DFT results

amorphous InGaZnO4, Ga atom (with a share of the trapped electrons; neighbours O at 1.84, 1.88 and 1.98 Å; nearest metal In at 2.65 Å; 2.17 Å from the defect) at an O vacancy holding one H (charge -1; as H on metal; the missing O was bonded to 3 In and 1 Ga; nearest metals Ga at 2.0 Å, Ga at 2.2 Å, In at 2.3 Å, In at 2.3 Å and In at 2.9 Å) by LAK on r2SCAN geometries (remark: such values missed their lab check; a learned potential made the glass; metals trap two of the electrons, and in HSE06 such forms are almost never as stable as charge +1; includes a lasting rearrangement of the glass) => ⁷¹Ga quadrupole coupling C_Q (eQV_zz/h) 23.4 MHz, electric field gradient asymmetry parameter 0.30
aqueous conversion of [Hf(NO3)(OH)3(H2O)3] (capped octahedral, singlet, ligand bound by 1 O) to [Hf(NO3)(OH)3(H2O)] (octahedral, singlet, ligand bound by 2 O), balanced by liquid water; ligand, in any protonation state: nitrate by ωB97M-V/SMD//B3LYP-D4 with no outer waters (remark: not checked against measurements) => standard-state Gibbs free energy change (25 °C) -16.5 kJ mol⁻¹
amorphous Si3N4 with 4.3 NH2 and 4.3 NH per nm², N atom (bonded to 2 H and N, and to Si of the surface; donating an H bond to N) of intact adsorbed N2H4, coverage 0.86 per nm² by PBEsol ΔSCF on r2SCAN+rVV10 geometries (remark: not checked against measurements; one small patch, and a learned potential made the glass; the surface is metastable, as it has a lower form) => N 1s binding energy shift relative to N bonded to 2 H and N in gas-phase N2H4 -1.11 eV
Ti5Si3 (space group P63/mcm), O trapped at a vacancy of Si, O next to 3 Ti, including the vacancy's formation, O taken from O2 gas, removed Si referred to the pure element by RPBE on rescaled r2SCAN geometries (remark: not checked against measurements; a site further from the vacancy may bind it more) => solution energy E_sol excluding zero-point energy -0.50 eV, solution energy E_sol with r²SCAN ZPE -0.48 eV
Hf adatom defect in free-standing monolayer MoS2 (2H phase) by HSE (remark: the same atoms are lower as another defect; such values missed their lab check) => E(0/-) - E_VBM 2.36 eV, E_CBM - E(0/-) -0.14 eV, ε(0/-1) − E_vac -4.02 eV
thermal Mo ALD on Mo(321) with Mo((CH3)3CN)2(N(CH3)2)2 as the precursor and then NH3 as the co-reactant, doses: 10 Pa for 2 s then 100 Pa for 10 s, with 5 s purges by a mean-field microkinetic model on r2SCAN+rVV10//rev-vdW-DF2 (worse than guessing on published processes) (remark: this model missed its lab check; every site acts as a step edge in the model; the model has no sink for the precursor's carbon, so any that stays limits growth; saturation is unsure, as dense layers rebuild the surface; no growth of Mo, with solid C favoured; that may be false, as this functional puts deposition too far uphill; not yet steady) => net Mo GPC at 200 °C 0.00 atoms/nm²
3 Ta atoms clustered on an α-cristobalite SiO2(101) surface having 4.9 single surface hydroxyls (one OH per Si) per nm², lowest heaped or upright form by r2SCAN+rVV10 (remark: the heaped form may be barely stable, or a saddle) => closest Ta···Ta contact within the cluster 2.43 Å, d_min to surface O 2.13 Å, net Bader charge of the cluster 0.85 e, sum of the Hirshfeld spin moments of the cluster atoms 1.0 μB, cluster adhesion energy referenced to the unrelaxed gas-phase cluster in its supported shape (positive means bound) 2.07 eV
clean Rh(111), surface Rh atom (bonded to 9 Rh, and to Cl of the adsorbate; 0.1 Å above the adsorbate-free surface's top heavy atom; one of 7 alike) beside the adsorbed product of the step MoCl5 → MoCl4* + Cl*, coverage 1.01 per nm² by r2SCAN+rVV10 (remark: the product may have lower forms) => minimum bond distance r_min(Rh–Rh) 2.65 Å, d_max(Rh–Rh) 2.72 Å, surface–adsorbate Rh–Cl bond length 2.62 Å
Au interstitial in hydrogenated amorphous silicon (a-Si:H, 10 at.% H), Fermi level at mid-gap by PBEsol on r2SCAN geometries (remark: not checked against measurements; a learned potential made the glass; no lower charge was tried) => lowest-energy charge state -1 e
CH3CH(CH3)N* + O* → CH3C(CH3)N* + OH* step on the (111) surface of Cu by RPBE//rev-vdW-DF2 (remark: not checked against measurements) => reaction energy with each species adsorbed separately -0.61 eV
niobium trialuminide (space group I4/mmm), diffusion of interstitial O by r2SCAN+rVV10 on rescaled r2SCAN geometries (remark: not checked against measurements) => classical energy barrier to three-dimensional migration (no ZPE) 1.38 eV, migration energy E_m for three-dimensional diffusion including r2SCAN ZPE 1.40 eV
Ga-Zn-O in the amorphous phase (Ga:Zn at. ratio 1:1), O atom (neighbours Ga at 1.93 Å (which has 4 O), Ga at 1.97 Å (5 O), Zn at 2.04 Å (5 O), Zn at 2.04 Å (4 O); 2.94 Å from the defect) at an O vacancy holding one H (charge +1; as H on metal; the missing O was bonded to 2 Ga and 2 Zn; nearest metals Zn at 1.8 Å, Zn at 2.0 Å, Ga at 2.5 Å, Zn at 3.0 Å and Ga at 3.0 Å) by LAK ΔSCF on r2SCAN geometries (remark: not checked against measurements; a learned potential made the glass; without the cell's charged background, about 0.2 eV higher per unit of positive charge) => E_B(O 1s) − ⟨E_B(O 1s, defect-free film)⟩ 0.32 eV
Cu + Rh system (two neutral atoms in free space), lowest electronic state found, relative to the separate atoms by scalar-relativistic CCSD(T) (remark: not checked against measurements) => interaction energy ΔE_int at 0.8 Å 335.5 eV, interaction energy ΔE_int at 0.9 Å 204.0 eV, interaction energy ΔE_int at 1 Å 126.1 eV, interaction energy ΔE_int at 1.1 Å 77.98 eV, interaction energy ΔE_int at 1.2 Å 48.01 eV, interaction energy ΔE_int at 1.3 Å 29.36 eV
perovskite-type CaTiO3 in which zirconium replaces 6 of the titanium atoms in 8 formula units, one quasi-random cell, stress-free, space group P21 by HSE06 on r2SCAN+rVV10 geometries (remark: not checked against measurements) => calculated band gap E_g 4.9 eV
pseudomorphic Nb on bare cubic TaN(100) by r2SCAN+rVV10 (remark: this method missed its lab check on wetting; includes a change of the substrate itself; a soft, vacancy-free slab, unlike the real crystal; the slab's layers can slide, which moves energies by 0.2 eV) => energy per atom to add ML 3, referenced to strain-free bulk metal -0.08 eV
H adsorbed on the Al/Sc-terminated (111) surface of Al3Sc with 13.8 preadsorbed N atoms per nm², 1.16 nm² cell by rev-vdW-DF2 (remark: the surface itself rearranges; the layer rearranges into a lower form than its reference; the layer is metastable) => shortest H–Al bond length between adsorbate and surface 1.78 Å
clean Al(111), Al atom (bonded to 3 Cl, and to Al of the surface) of intact adsorbed AlCl3, coverage 0.91 per nm² by PBEsol ΔSCF on r2SCAN+rVV10 geometries (remark: not checked against measurements) => Al 2p3/2 CLS relative to Al coordinated to 3 Cl in an isolated AlCl3 molecule, with the pre-adsorption surface work function added -4.39 eV
polar orthorhombic hafnium oxide (space group Pca2_1), Pd in an interstitial position (Pd_{i}) by r2SCAN with HSE06 band edges (remark: a lower state may be missing) => ZPL of the conduction-band-to-defect transition (initial charge state +1) 3.29 eV, relaxation energy for electron capture in charge state +1 1.38 eV, mean energy of the phonons coupled to electron capture by a center of charge +1 55 meV, classical electron capture barrier for charge state +1 0.67 eV, 300 K emission peak width (FWHM) for capture of a CBM electron by the +1 charge state 0.73 eV
Cu substituting for Si at the Σ5 (310)[001] symmetric tilt grain boundary in fluorite CoSi2, 1.12 solute atoms per nm² by PBEsol + Landauer transport (remark: the same calculation in r2SCAN missed its lab check on pure metals' clean boundaries; a lower structure may exist; may not be converged) => change in specific resistance relative to the clean grain boundary 0.080 fΩ m², Sharvin-corrected specific resistance 2.31 fΩ m², average reflection probability R 65.1 %, Landauer conductance per unit cross-sectional area 0.2818 ×10¹⁵ S/m²
Si27C18O45H54 supercell representing low-k OSG (SiCOH) with 2 terminal methyls per 3 Si, reaction Si-CH3 + H2S → Si-SH + CH4 of one molecule with one Si-CH3 bond, at one 1.83 Å bond picked for a low transition state, with the attacked Si bonded to 3 O and 1 C, and the leaving C to 3 H and 1 Si at angles of 111°, 111° and 111° to the bond by r2SCAN on r2SCAN+rVV10 geometries (remark: barely checked against measurements; the glass is a bond-switching model; probably about 0.2 eV too low, to judge by coupled cluster on molecules) => E_TS (vs. free gas + empty glass) 2.27 eV, E_TS − E(lowest state of the molecule beside the bond) 2.18 eV
rocksalt-structured GaN with substitutional Sc at a cation fraction of 41.7%, stress-free, one quasi-random Ga28Sc20N48 cell by r²SCAN (remark: the same calculation in r2SCAN+rVV10 missed its lab check) => energy relative to the wurtzite phase 292.0 meV per formula unit
gas-phase ligand exchange Ru(CH3)Cp(CO)2 + SiH2Cl2 → RuCpCl(CO)2 + SiH2ClCH3 by transition-state theory with Eckart tunneling on ωB97M-V//ωB97X-D3(BJ) (remark: not checked against measurements; part of the path wasn't followed, so the barrier may be higher) => log10 of the bimolecular rate constant in cm³/(molecule·s) at 100 °C (high-pressure limit) -32.8, log10 of the bimolecular rate constant in cm³/(molecule·s) at 200 °C (high-pressure limit) -29.1, log10 of the bimolecular rate constant in cm³/(molecule·s) at 300 °C (high-pressure limit) -26.6, log10 of the bimolecular rate constant in cm³/(molecule·s) at 400 °C (high-pressure limit) -24.8
gas-phase ion-pair formation e⁻ + WO2Et2 → WO2Et⁻ (rearranged) + C2H5⁺ + e⁻ by r2SCAN-D4//ωB97X-D3(BJ) (remark: not checked against measurements) => thermochemical threshold at 0 K 8.42 eV
beta-Ga2O3 (space group C2/m), Cu on Ga's site, charge 0, spin 1, on the Ga site with 6 O at a mean 2.00 Å, about Cs symmetry, nucleus: Cu with 6 O at 1.94 to 2.05 Å, part of the defect and with the most spin by r2SCAN on HSE06 geometries => Voronoi atomic spin population ρ 1.030 electrons
elementary step cyclo[C(CHC)CHCCHCHCH]* → cyclo[C(CHC)CCCHCHCH]* + H* on the Ru(10-11) surface by rev-vdW-DF2 (remark: this method missed its lab check) => forward barrier E_a,fwd, referenced to the adsorbed reactant 0.62 eV
Sb adatom on free-standing single-layer 1T-PtSe2 with a V_Pt monovacancy by r2SCAN+rVV10 (remark: this method missed its lab check; a much deeper state that heals the lattice may be missing; a lower state that displaces an atom of the sheet isn't counted) => maximum binding energy over all sites, relative to the free atom (positive = bound) 3.74 eV, energy at the most stable site relative to bulk Sb -0.95 eV, energy at the most stable site relative to an adatom on the pristine sheet -2.70 eV
4H-SiC (space group P63mc), Cr on Si's site, 4H polytype, hexagonal (h) Si site, neutral, 2 unpaired electrons, 1e20 defects/cm³, 300 K, relaxation-time approximation by PBEsol (partly with r2SCAN force constants) + T-matrix and Boltzmann transport (remark: the same calculation in r2SCAN missed its lab check; leaves out scattering by the defect's spin or reorientation; from a small supercell, whose images affect the defect strongly) => frequency at which the cumulative κ_L reaches 50% of its total 3.4 THz, phonon mean free path at 50% cumulative thermal conductivity 1000 nm
the reaction Al(Me-amd)I* → AlI* + Me-amd* on Al/Co-terminated CoAl(110), Me-amd: N,N'-dimethylacetamidinate by harmonic transition-state theory on optB88-vdW//rev-vdW-DF2 (remark: the same calculation in rev-vdW-DF2 missed its lab check on barriers; the barrier may be far too high, as the path may not begin at the reactant's lowest pose) => log10(k_rev/s⁻¹) at 300 °C, per site at unit coverages 10.4
gaseous CaBr2⁻, doublet, anion of: calcium dibromide by ωB97X-D3(BJ) => q_Hirshfeld(Ca) 0.01 e, Hirshfeld charge on each Br atom -0.50 e, Hirshfeld ρ_s(Ca) 0.95, unpaired spin population on each bromine from Hirshfeld analysis 0.03
H2O on bare TiN(111) (Ti termination), coverage 1.08 per nm², intact by r2SCAN+rVV10 (remark: the slab's magnetism is unchecked; the slab's magnetism is probably much exaggerated; at best metastable, as a reacted form is lower in r2SCAN+rVV10) => shortest bond from adsorbate O to surface Ti 2.19 Å, maximum adsorption-induced O–H bond length change 0.012 Å
SiO2 on the basal planes of 4H-SiC, O atom (bonded to 1 H at 1.03 Å and 2 Si at 1.74 to 1.82 Å; 2.8 Å from the defect's centre; 1.0 Å into the amorphous SiO2 from the interface at the Si face (0001) of 4H-SiC) at interstitial H (charge +1; 3.8 Å into the amorphous SiO2 from the interface at the Si face (0001) of 4H-SiC) in a stack by HSE (remark: one small model of the interface; a bond of the stack has broken) => ground-state intrinsic atomic orbital (IAO) charge on the oxygen atom -0.76 e
gas-phase electron-impact dissociative ionization e + TiCl2(NH2)2 → TiCl(NH2)2⁺ + Cl + 2e by r2SCAN-D4//ωB97X-D3(BJ) (remark: not checked against measurements) => thermochemical threshold at 0 K 11.49 eV